DFT results

| Crystal | Case | Method | Remark | Energy change of the overall reaction per etched atom [eV] |
|---|---|---|---|---|
| alpha-AlF3 (01-12), 6-fold coordinated site | reaction Al* + 3 F* + 3 Htfac(g) → Al vacancy + Al(tfac)3(g) + 3 HF(g) (tfac = trifluoroacetylacetonate) at a top Al atom (originally bonded to 6 F), cell area 1.92 nm² | rev-vdW-DF2//r2SCAN+rVV10 | r2SCAN+rVV10 missed its lab check on which materials etch | 3.79 |